* CaSO₄ in P2₁/c, no. 14: r2SCAN+rVV10 calculated energy band gap 6.6 eV
* Al₄CuSc in P4/mmm, no. 123: DFT (r2SCAN) ρ 3.81 g/cm³, ΔE vs. competing phases 38 meV atom⁻¹, atomization energy per atom 4.09 eV per atom, density of states at the Fermi level 0.24 per eV per atom